formula; symmetry; method; result
HfCrSn₂; Pmmm, No. 47; r²SCAN; volume 21 Å³ per atom
Mg₄VO₅; I4/m, No. 87; r²SCAN+U; energy of formation -2.9 eV per atom
Mn2Ir; Cmcm; r²SCAN; volume 14 Å³ per atom
Cs₂EuO₂; P-3m1, No. 164; r²SCAN; volume 29 Å³ per atom